formula & case & method & remark & result \\
\hline
cleavage of the Al–O bond by H$_3$PO$_4$ in water for the Al(OH)F(H$_2$O)-OAl(OH)$_2$(H$_2$O) cluster model of Al$_2$O$_3$ & 3 extra explicit H2O, [etchant] = 1 M, incoming ligand coordinates to the metal first & ωB97M-V/SMD//B3LYP-D4 & this method missed its lab check; includes the metal's uptake of water; the metal may hold too few waters; forms with a further bridge, which can be much lower, were left out & electronic energy of the pre-reaction complex with respect to the separated reactants -102.1 kJ mol⁻¹; electronic energy of the first transition state (Al-O bond formation) relative to the separated reactants -82.5 kJ mol⁻¹; electronic energy of the intermediate (bond intact, new non-water ligand on the metal) relative to separated reactants -148.3 kJ mol⁻¹; E$_{elec}$(TS2, Al–O breaking and H transfer) − E$_{elec}$(separated reactants) -89.6 kJ mol⁻¹; E$_{elec}$(PC) rel. to isolated reactants -104.5 kJ mol⁻¹ \\
H$_2$PO$_4$⁻-promoted hydrolytic scission of the Si–N bond of the Si3N4 model cluster Si(NHSiH$_3$)$_2$(NH$_2$)-NH$_2$ in water & 3 added explicit waters, c(etchant) = 1 mol/L, along the associative path & ωB97M-V/SMD//B3LYP-D4 & this method missed its lab check & electronic energy of the pre-reaction complex with respect to the separated reactants -43.3 kJ mol⁻¹; electronic energy of the first transition state (Si-O bond formation) relative to the separated reactants -38.5 kJ mol⁻¹; first-intermediate (adduct) electronic energy relative to the free reactants -84.6 kJ mol⁻¹; second-step (H transfer) transition-state electronic energy relative to the reactants at infinite separation -37.8 kJ mol⁻¹; electronic energy of the second intermediate (adduct) relative to the isolated reactants -99.5 kJ mol⁻¹; ΔE$_{el}$(TS3, Si–O formation) vs. separated reactants -66.7 kJ mol⁻¹ \\
OH⁻-induced Si–Si bond breaking in water at a SiH-Si vertex of the H-passivated Si10 cage mimicking Si(111) & adduct-free direct pathway, 1 M etchant, 3 added explicit waters & ωB97M-V/SMD//B3LYP-D4 & this method missed its lab check & electronic energy of the pre-reaction complex with respect to the separated reactants -24.0 kJ mol⁻¹; electronic energy of the first transition state relative to the separated reactants (Si-O forms, Si-Si breaks and H transfer) 4.6 kJ/mol; intermediate's electronic energy (after bond scission and attachment of a new group to the center) referenced to the reactants at infinite separation -45.8 kJ mol⁻¹; second-step (H transfer) transition-state electronic energy relative to the reactants at infinite separation -1.1 kJ mol⁻¹; E$_{elec}$(PC) rel. to isolated reactants -102.4 kJ mol⁻¹ \\
aqueous cleavage of the In-O bond of In(OH)2(H2O)-OGa(OH)2(H2O) (a cluster model of an oxide of In, Ga, Zn or Sn, such as IGZO or ITO) by F⁻ & 3 extra explicit H2O, [etchant] = 1 M, incoming ligand coordinates to the metal first & ωB97M-V/SMD//B3LYP-D4 & this method missed its lab check; includes the metal's uptake of water; the metal may hold too few waters; forms with a further bridge, which can be much lower, were left out & electronic energy of the pre-reaction complex with respect to the separated reactants -109.4 kJ mol⁻¹; electronic energy of the first transition state (In-F bond formation) relative to the separated reactants -81.4 kJ mol⁻¹; electronic energy of the intermediate (bond intact, new non-water ligand on the metal) relative to separated reactants -127.0 kJ mol⁻¹; ΔE(TS2, In–O cleavage) relative to separated reactants -99.5 kJ mol⁻¹; E$_{elec}$(PC) rel. to isolated reactants -106.0 kJ mol⁻¹ \\
aqueous Si(OH)$_3$-F + OH⁻ reaction (Si-F bond broken) & 3 added explicit waters, c(etchant) = 1 mol/L, along the associative path & ωB97M-V/SMD//B3LYP-D4 & this method missed its lab check & electronic energy of the pre-reaction complex with respect to the separated reactants -98.4 kJ mol⁻¹; relative electronic energy of TS1 (Si–O formation and 2 H transfers, separated reactants taken as zero) -53.9 kJ mol⁻¹; adduct-intermediate electronic energy measured from the reactants at infinite separation -107.1 kJ mol⁻¹; ΔE(TS2, Si–F cleavage) relative to separated reactants -94.5 kJ mol⁻¹; E$_{elec}$(PC) rel. to isolated reactants -115.0 kJ mol⁻¹ \\
the aqueous cleavage of the Ge-H bond of Ge(GeH3)2(SiH3)-H (a cluster model of SiGe) by water & 3 further explicit waters, in pure water, direct path with no adduct & ωB97M-V/SMD//B3LYP-D4 & this method missed its lab check & electronic energy of the pre-reaction complex with respect to the separated reactants -24.9 kJ mol⁻¹; electronic energy of the transition state relative to the separated reactants (Ge-O forms, Ge-H breaks and 4 H transfers) 153.6 kJ/mol; E$_{elec}$(PC) rel. to isolated reactants 3.3 kJ mol⁻¹ \\
wet-etch step in which aqueous OH⁻ breaks the Hf-O bond of the HfO$_2$ cluster model Hf(OH)$_3$-OHf(OH)$_3$ & hydrolysis reaction, 3 additional explicit waters, etchant concentration 1 mol/L & ωB97M-V/SMD//B3LYP-D4 & this method missed its lab check; includes the metal's uptake of water; the metal may hold too few waters; forms with a further bridge, which can be much lower, were left out & electronic energy of the pre-reaction complex with respect to the separated reactants -229.7 kJ mol⁻¹; ΔE‡ for Hf–O cleavage relative to separated reactants -178.5 kJ mol⁻¹; E$_{elec}$(PC) rel. to isolated reactants -174.3 kJ mol⁻¹ \\
the aqueous oxidation of the Si-H bond of Si(OSiH3)2(SiH3)-H (a cluster model of silicon's native oxide) by peracetic acid & 3 further explicit waters, etchant at 1 mol/L, multistep oxidation & ωB97M-V/SMD//B3LYP-D4 & this method missed its lab check & electronic energy of the pre-reaction complex with respect to the separated reactants -36.4 kJ mol⁻¹; relative electronic energy of TS1 (Si–O formation and 2 H transfers, separated reactants taken as zero) 5.4 kJ mol⁻¹; adduct-intermediate electronic energy measured from the reactants at infinite separation -0.8 kJ mol⁻¹; electronic energy of the second transition state relative to the separated reactants (H-O forms, Si-H breaks, O-O breaks and H transfer) 30.0 kJ/mol; E$_{elec}$(PC) rel. to isolated reactants -511.3 kJ mol⁻¹ \\
aqueous Ge–Si scission in a GeH$_2$(SiH$_3$)-SiH$_3$ cluster used to model SiGe (H2O as the attacking species, ethylenediamine as the promoter) & adduct-free direct pathway, 1 M etchant, 3 added explicit waters & ωB97M-V/SMD//B3LYP-D4 & this method missed its lab check & electronic energy of the pre-reaction complex with respect to the separated reactants -28.6 kJ mol⁻¹; intermediate's electronic energy (after bond scission and attachment of a new group to the center) referenced to the reactants at infinite separation 79.5 kJ mol⁻¹; second-step (H transfer) transition-state electronic energy relative to the reactants at infinite separation 101.5 kJ mol⁻¹; E$_{elec}$(PC) rel. to isolated reactants -12.3 kJ mol⁻¹ \\
the aqueous cleavage of the Si-N bond of Si(NHSiH3)3-NH2 (a cluster model of silicon nitride) by HF with HCl & 3 further explicit waters, etchant at 1 mol/L, its parts already together, associative path & ωB97M-V/SMD//B3LYP-D4 & this method missed its lab check & electronic energy of the pre-reaction complex with respect to the separated reactants -100.5 kJ mol⁻¹; electronic energy of TS1 (Si–F bond formation and H transfer) relative to the separated reactants -89.4 kJ mol⁻¹; first-intermediate (adduct) electronic energy relative to the free reactants -144.8 kJ mol⁻¹; second-step (H transfer) transition-state electronic energy relative to the reactants at infinite separation -142.5 kJ mol⁻¹; electronic energy of the second intermediate (adduct) relative to the isolated reactants -169.1 kJ mol⁻¹; electronic energy of TS3 (Si-N bond cleavage) relative to the separated reactants -118.8 kJ mol⁻¹ \\
aqueous cleavage of the Hf-O bond of Hf(OH)3-OTi(OH)3 (a cluster model of doped or mixed HfO2) by water & hydrolysis pathway, in pure water, 3 extra water molecules treated explicitly & ωB97M-V/SMD//B3LYP-D4 & this method missed its lab check; includes the metal's uptake of water; the metal may hold too few waters; forms with a further bridge, which can be much lower, were left out & electronic energy of the pre-reaction complex with respect to the separated reactants -121.4 kJ mol⁻¹; ΔE‡ for Hf–O cleavage relative to separated reactants -48.3 kJ mol⁻¹; E$_{elec}$(PC) rel. to isolated reactants -96.2 kJ mol⁻¹ \\
aqueous oxidation of the Si-Si bond of Si(SiH3)2(OH)-SiH3 (a cluster model of silicon) by H2O2 with F⁻ & 1 mol dm⁻³ preassociated etchant, 3 further water molecules treated explicitly, oxidation in more than one elementary step & ωB97M-V/SMD//B3LYP-D4 & this method missed its lab check & electronic energy of the pre-reaction complex with respect to the separated reactants -47.0 kJ mol⁻¹; electronic energy of TS1 (Si–O bond formation and H transfer) relative to the separated reactants 11.8 kJ mol⁻¹; electronic energy of the intermediate relative to the separated reactants (with the bond whole) 5.9 kJ/mol; electronic energy of the second transition state relative to the separated reactants (Si-O forms, Si-Si breaks, O-O breaks and H transfer) 32.9 kJ/mol; E$_{elec}$(PC) rel. to isolated reactants -563.3 kJ mol⁻¹ \\
aqueous cleavage of the Si-Si bond of Si(NH2)3-SiH3 (a cluster model of silicon-rich nitride) by HF & 3 added explicit waters, c(etchant) = 1 mol/L, along the associative path & ωB97M-V/SMD//B3LYP-D4 & this method missed its lab check & electronic energy of the pre-reaction complex with respect to the separated reactants -59.1 kJ mol⁻¹; electronic energy of the first transition state (Si-O bond formation) relative to the separated reactants -35.3 kJ mol⁻¹; first-intermediate (adduct) electronic energy relative to the free reactants -68.5 kJ mol⁻¹; relative electronic energy of TS2 (2 H transfers, separated reactants as zero) -48.9 kJ mol⁻¹; electronic energy of the second intermediate (adduct) relative to the isolated reactants -74.9 kJ mol⁻¹; ΔE$_{el}$ for separated reactants → TS3 (2 H transferred) -60.3 kJ mol⁻¹ \\
aqueous cleavage of the Si-Cl bond of Si(SiH3)3-Cl (a cluster model of silicon after a halogen's etch) by water (helped by F⁻) & adduct-free direct pathway, 1 M etchant, 3 added explicit waters & ωB97M-V/SMD//B3LYP-D4 & this method missed its lab check & electronic energy of the pre-reaction complex with respect to the separated reactants -36.7 kJ mol⁻¹; E$_{elec}$(PC) rel. to isolated reactants -71.4 kJ mol⁻¹ \\
wet-etch step in which aqueous HF$_2$⁻ breaks the Ge-Si bond of the SiGe cluster model GeF$_3$-SiH$_3$ & 3 added explicit waters, c(etchant) = 1 mol/L, along the associative path & ωB97M-V/SMD//B3LYP-D4 & this method missed its lab check & electronic energy of the pre-reaction complex with respect to the separated reactants -28.0 kJ mol⁻¹; first-intermediate (adduct) electronic energy relative to the free reactants -75.7 kJ mol⁻¹; electronic energy of the second transition state relative to the separated reactants (Ge-F forms and H transfer) -64.1 kJ/mol; electronic energy of the second intermediate (adduct) relative to the isolated reactants -74.4 kJ mol⁻¹; E$_{elec}$ of the Ge–Si cleavage/H-transfer transition state TS3 relative to the sum of the isolated reactant energies 71.5 kJ mol⁻¹; E$_{elec}$(PC) rel. to isolated reactants -110.3 kJ mol⁻¹ \\
the aqueous cleavage of the Si-O bond of Si(OSiH3)F2-OSiH3 (a cluster model of SiO2) by F⁻ with NH4⁺ & 3 further explicit waters, etchant at 1 mol/L, its parts already together, associative path & ωB97M-V/SMD//B3LYP-D4 & this method missed its lab check & electronic energy of the pre-reaction complex with respect to the separated reactants -50.5 kJ mol⁻¹; electronic energy of the first transition state (Si-F bond formation) relative to the separated reactants -54.5 kJ mol⁻¹; first-intermediate (adduct) electronic energy relative to the free reactants -83.6 kJ mol⁻¹; E$_{el}$(TS2, Si–O forming) − E$_{el}$(separated reactants) -60.3 kJ mol⁻¹; electronic energy of the second intermediate (adduct) relative to the isolated reactants -81.4 kJ mol⁻¹; ΔE$_{el}$ for separated reactants → TS3 (3 H transferred) -30.6 kJ mol⁻¹ \\
aqueous cleavage of the Si-O bond of SiF3-OSO2OH (a cluster model of SiO2 in sulfuric acid) by OH⁻ & 3 added explicit waters, c(etchant) = 1 mol/L, along the associative path & ωB97M-V/SMD//B3LYP-D4 & this method missed its lab check & electronic energy of the pre-reaction complex with respect to the separated reactants -214.2 kJ mol⁻¹; first-intermediate (adduct) electronic energy relative to the free reactants -243.4 kJ mol⁻¹; second-step (H transfer) transition-state electronic energy relative to the reactants at infinite separation -232.9 kJ mol⁻¹; electronic energy of the second intermediate (adduct) relative to the isolated reactants -265.3 kJ mol⁻¹; electronic energy of TS3 (Si-O bond cleavage) relative to the separated reactants -241.7 kJ mol⁻¹; E$_{elec}$(PC) rel. to isolated reactants -269.0 kJ mol⁻¹ \\
acidic hydrolysis of Ge(OH)$_3$-OSi(OH)$_3$ (model cluster for the oxide of SiGe) at its Ge–O bond using H$_3$O⁺ in aqueous medium & 3 added explicit waters, c(etchant) = 1 mol/L, along the associative path & ωB97M-V/SMD//B3LYP-D4 & this method missed its lab check; probably too high, as the hydronium must stay beside the bond & electronic energy of the pre-reaction complex with respect to the separated reactants -58.7 kJ mol⁻¹; electronic energy of the first transition state (Ge-O bond formation) relative to the separated reactants -37.1 kJ mol⁻¹; first-intermediate (adduct) electronic energy relative to the free reactants -44.8 kJ mol⁻¹; second-step (H transfer) transition-state electronic energy relative to the reactants at infinite separation -14.4 kJ mol⁻¹; electronic energy of the second intermediate (adduct) relative to the isolated reactants -20.6 kJ mol⁻¹; E$_{elec}$ of the Ge–O cleavage/H-transfer transition state TS3 relative to the sum of the isolated reactant energies -15.7 kJ mol⁻¹ \\
aqueous cleavage of the Si-O bond of Si(OH)3-OCH3 (a cluster model of deposited SiO2) by HF2⁻ & 3 added explicit waters, c(etchant) = 1 mol/L, along the associative path & ωB97M-V/SMD//B3LYP-D4 & this method missed its lab check & electronic energy of the pre-reaction complex with respect to the separated reactants -60.9 kJ mol⁻¹; electronic energy of TS1 (Si–F bond formation and H transfer) relative to the separated reactants -30.8 kJ mol⁻¹; first-intermediate (adduct) electronic energy relative to the free reactants -54.9 kJ mol⁻¹; second-step (H transfer) transition-state electronic energy relative to the reactants at infinite separation -25.9 kJ mol⁻¹; electronic energy of the second intermediate (adduct) relative to the isolated reactants -57.8 kJ mol⁻¹; electronic energy of TS3 (Si-O bond cleavage) relative to the separated reactants -55.5 kJ mol⁻¹ \\
the aqueous cleavage of the Si-C bond of SiF3-CH2SiH3 (a cluster model of SiC or SiCO) by OH⁻ & 3 further explicit waters, etchant at 1 mol/L, associative path & ωB97M-V/SMD//B3LYP-D4 & this method missed its lab check & electronic energy of the pre-reaction complex with respect to the separated reactants -21.6 kJ mol⁻¹; adduct-intermediate electronic energy measured from the reactants at infinite separation -132.1 kJ mol⁻¹; electronic energy of the second transition state relative to the separated reactants (Si-O forms, Si-C breaks and H transfer) 10.2 kJ/mol; E$_{elec}$(PC) rel. to isolated reactants -221.2 kJ mol⁻¹ \\
cleavage of the Y–O bond by H$_3$PO$_4$ in water for the YCl$_2$(H$_2$O)-OY(OH)$_2$(H$_2$O) cluster model of Y$_2$O$_3$ & 3 extra explicit H2O, [etchant] = 1 M, incoming ligand coordinates to the metal first & ωB97M-V/SMD//B3LYP-D4 & this method missed its lab check; includes the metal's uptake of water; the metal may hold too few waters; forms with a further bridge, which can be much lower, were left out & electronic energy of the pre-reaction complex with respect to the separated reactants -217.2 kJ mol⁻¹; electronic energy of the first transition state (Y-O bond formation) relative to the separated reactants -210.9 kJ mol⁻¹; electronic energy ΔE of intermediate 1 (bond unbroken, new ligand other than H₂O on the metal centre) with respect to the free reactants -281.8 kJ mol⁻¹; second-step (H transfer) transition-state electronic energy relative to the reactants at infinite separation -236.5 kJ mol⁻¹; electronic energy change from separated reactants to the second intermediate, in which the metal has gained a ligand other than water and the bond is still intact -245.6 kJ mol⁻¹; electronic energy of TS3 (Y-O bond cleavage) relative to the separated reactants -230.1 kJ mol⁻¹ \\
the aqueous cleavage of the Si-N bond of Si(NH2)3-N(CH3)SiH3 (a cluster model of SiCN) by HF with H3O⁺ & 3 further explicit waters, etchant at 1 mol/L, its parts already together, associative path & ωB97M-V/SMD//B3LYP-D4 & this method missed its lab check & electronic energy of the pre-reaction complex with respect to the separated reactants -109.0 kJ mol⁻¹; electronic energy of the first transition state (Si-F bond formation) relative to the separated reactants -107.7 kJ mol⁻¹; first-intermediate (adduct) electronic energy relative to the free reactants -196.9 kJ mol⁻¹; E$_{el}$(TS2, Si–O forming) − E$_{el}$(separated reactants) -167.1 kJ mol⁻¹; electronic energy of the second intermediate (adduct) relative to the isolated reactants -179.6 kJ mol⁻¹; ΔE$_{el}$ for separated reactants → TS3 (2 H transferred) -165.4 kJ mol⁻¹ \\
aqueous cleavage of the Si-C bond of SiF-CH2 at a corner of the cage Si4(CH2)6, whose other corners bear H (a cluster model of SiC) by water & associative reaction in pure water with 3 more waters included explicitly & ωB97M-V/SMD//B3LYP-D4 & this method missed its lab check & electronic energy of the pre-reaction complex with respect to the separated reactants -24.9 kJ mol⁻¹; electronic energy of the first transition state (Si-O bond formation) relative to the separated reactants 74.1 kJ mol⁻¹; first-intermediate (adduct) electronic energy relative to the free reactants 68.9 kJ mol⁻¹; relative electronic energy of TS2 (2 H transfers, separated reactants as zero) 100.2 kJ mol⁻¹; electronic energy of the second intermediate (adduct) relative to the isolated reactants 99.3 kJ mol⁻¹; E$_{elec}$ of the Si–C cleavage/H-transfer transition state TS3 relative to the sum of the isolated reactant energies 157.0 kJ mol⁻¹ \\
splitting of SiH$_3$-OH at its Si-O bond by HF with water as the solvent & 3 added explicit waters, c(etchant) = 1 mol/L, along the associative path & ωB97M-V/SMD//B3LYP-D4 & this method missed its lab check & electronic energy of the pre-reaction complex with respect to the separated reactants -22.3 kJ mol⁻¹; relative electronic energy of TS1 (Si–F formation and 2 H transfers, separated reactants taken as zero) 3.8 kJ mol⁻¹; first-intermediate (adduct) electronic energy relative to the free reactants 1.1 kJ mol⁻¹; relative electronic energy of TS2 (2 H transfers, separated reactants as zero) 1.6 kJ mol⁻¹; electronic energy of the second intermediate (adduct) relative to the isolated reactants -42.5 kJ mol⁻¹; E$_{elec}$(PC) rel. to isolated reactants -42.5 kJ mol⁻¹ \\
the aqueous cleavage of the Hf-O bond of HfF3-OSi(OH)3 (a cluster model of a silicate of Hf) by HF2⁻ & 3 further explicit waters, etchant at 1 mol/L, a path on which the metal first binds the new group & ωB97M-V/SMD//B3LYP-D4 & this method missed its lab check; includes the metal's uptake of water; the metal may hold too few waters; forms with a further bridge, which can be much lower, were left out & electronic energy of the pre-reaction complex with respect to the separated reactants -174.5 kJ mol⁻¹; electronic energy of the first transition state (Hf-F bond formation) relative to the separated reactants -139.5 kJ mol⁻¹; electronic energy ΔE of intermediate 1 (bond unbroken, new ligand other than H₂O on the metal centre) with respect to the free reactants -193.8 kJ mol⁻¹; second-step (H transfer) transition-state electronic energy relative to the reactants at infinite separation -176.7 kJ mol⁻¹; electronic energy change from separated reactants to the second intermediate, in which the metal has gained a ligand other than water and the bond is still intact -181.7 kJ mol⁻¹; electronic energy of TS3 (Hf-O bond cleavage) relative to the separated reactants -154.5 kJ mol⁻¹ \\
Si–N bond cleavage in the silicon nitride cluster model Si(NH$_2$)$_2$F-NHSiH$_3$ by two HF molecules in aqueous solution & extra explicit H2O: 3, etchant: 1 mol/L, preassociated, mechanism: associative & ωB97M-V/SMD//B3LYP-D4 & this method missed its lab check & electronic energy of the pre-reaction complex with respect to the separated reactants -61.1 kJ mol⁻¹; electronic energy of TS1 (Si–F bond formation and H transfer) relative to the separated reactants -56.3 kJ mol⁻¹; first-intermediate (adduct) electronic energy relative to the free reactants -120.5 kJ mol⁻¹; second-step (H transfer) transition-state electronic energy relative to the reactants at infinite separation -116.3 kJ mol⁻¹; electronic energy of the second intermediate (adduct) relative to the isolated reactants -141.0 kJ mol⁻¹; ΔE$_{el}$(TS3, Si–F formation) vs. separated reactants -133.8 kJ mol⁻¹ \\
aqueous cleavage of the Al-O bond of Al(OH)2(H2O)-OAl(OH)2(H2O) (a cluster model of Al2O3) by oxalic acid & 3 extra explicit H2O, [etchant] = 1 M, incoming ligand coordinates to the metal first & ωB97M-V/SMD//B3LYP-D4 & this method missed its lab check; includes the metal's uptake of water; the metal may hold too few waters; forms with a further bridge, which can be much lower, were left out & electronic energy of the pre-reaction complex with respect to the separated reactants -77.7 kJ mol⁻¹; relative electronic energy of TS1 (Al–O formation and 2 H transfers, separated reactants taken as zero) -62.8 kJ mol⁻¹; electronic energy ΔE of intermediate 1 (bond unbroken, new ligand other than H₂O on the metal centre) with respect to the free reactants -118.6 kJ mol⁻¹; electronic energy change from separated reactants to the second intermediate, in which the metal has gained a ligand other than water and the bond is still intact -194.5 kJ mol⁻¹; electronic energy of TS3 (Al-O bond cleavage) relative to the separated reactants -119.1 kJ mol⁻¹; E$_{elec}$(PC) rel. to isolated reactants -143.8 kJ mol⁻¹ \\
wet-etch step in which water, with the help of H$_2$SO$_4$(aq), cleaves the B-O bond of B(OH)$_2$-OSi(OH)$_3$ (model cluster for borosilicate glass) & extra explicit H2O: 3, etchant: 1 mol/L, preassociated, mechanism: associative & ωB97M-V/SMD//B3LYP-D4 & this method missed its lab check & electronic energy of the pre-reaction complex with respect to the separated reactants -44.7 kJ mol⁻¹; electronic energy of the first transition state (B-O bond formation) relative to the separated reactants -24.3 kJ mol⁻¹; first-intermediate (adduct) electronic energy relative to the free reactants -37.5 kJ mol⁻¹; relative electronic energy of TS2 (2 H transfers, separated reactants as zero) -11.5 kJ mol⁻¹; electronic energy of the second intermediate (adduct) relative to the isolated reactants -12.7 kJ mol⁻¹; electronic energy of TS3 (B-O bond cleavage) relative to the separated reactants -9.3 kJ mol⁻¹ \\
P-O acid hydrolysis in PO(OH)$_2$-OSi(OH)$_3$ (cluster model of PSG, etchant: H$_3$O⁺, solvent: water) & 3 added explicit waters, c(etchant) = 1 mol/L, along the associative path & ωB97M-V/SMD//B3LYP-D4 & this method missed its lab check; probably too high, as the hydronium must stay beside the bond & electronic energy of the pre-reaction complex with respect to the separated reactants -66.9 kJ mol⁻¹; electronic energy of TS1 (P–O bond formation and H transfer) relative to the separated reactants 32.2 kJ mol⁻¹; adduct-intermediate electronic energy measured from the reactants at infinite separation 26.4 kJ mol⁻¹; relative electronic energy of TS2 (P–O scission with 2 H transfers, separated reactants = 0) 49.1 kJ mol⁻¹; E$_{elec}$(PC) rel. to isolated reactants -59.2 kJ mol⁻¹ \\
wet-etch step in which aqueous H$_2$PO$_4$⁻ breaks the Ge-O bond of the GeO$_2$ cluster model Ge(OH)$_3$-OGe(OH)$_3$ & 3 added explicit waters, c(etchant) = 1 mol/L, along the associative path & ωB97M-V/SMD//B3LYP-D4 & this method missed its lab check & electronic energy of the pre-reaction complex with respect to the separated reactants -88.5 kJ mol⁻¹; electronic energy of the first transition state (Ge-O bond formation) relative to the separated reactants -74.2 kJ mol⁻¹; first-intermediate (adduct) electronic energy relative to the free reactants -93.8 kJ mol⁻¹; second-step (H transfer) transition-state electronic energy relative to the reactants at infinite separation -51.3 kJ mol⁻¹; electronic energy of the second intermediate (adduct) relative to the isolated reactants -62.2 kJ mol⁻¹; electronic energy of TS3 (Ge-O bond cleavage) relative to the separated reactants -59.8 kJ mol⁻¹ \\
aqueous cleavage of the Si-O bond of SiF-O at a corner of the cage Si4O6, whose other corners bear H (a cluster model of SiO2) by F⁻ & 3 added explicit waters, c(etchant) = 1 mol/L, along the associative path & ωB97M-V/SMD//B3LYP-D4 & this method missed its lab check & electronic energy of the pre-reaction complex with respect to the separated reactants -22.7 kJ mol⁻¹; electronic energy of the first transition state (Si-F bond formation) relative to the separated reactants -26.4 kJ mol⁻¹; adduct-intermediate electronic energy measured from the reactants at infinite separation -89.4 kJ mol⁻¹; ΔE(TS2, Si–O cleavage) relative to separated reactants -68.0 kJ mol⁻¹; E$_{elec}$(PC) rel. to isolated reactants -155.6 kJ mol⁻¹ \\
Si–O bond scission by water in the aqueous phase for silicon oxynitride modeled as the SiF$_3$-OSi(NH$_2$)$_3$ cluster & associative reaction in pure water with 3 more waters included explicitly & ωB97M-V/SMD//B3LYP-D4 & this method missed its lab check & electronic energy of the pre-reaction complex with respect to the separated reactants -35.1 kJ mol⁻¹; electronic energy of the first transition state (Si-O bond formation) relative to the separated reactants -34.0 kJ mol⁻¹; first-intermediate (adduct) electronic energy relative to the free reactants -54.9 kJ mol⁻¹; relative electronic energy of TS2 (2 H transfers, separated reactants as zero) -37.8 kJ mol⁻¹; electronic energy of the second intermediate (adduct) relative to the isolated reactants -99.5 kJ mol⁻¹; third-step (H transfer) transition-state electronic energy relative to the reactants at infinite separation -28.7 kJ mol⁻¹ \\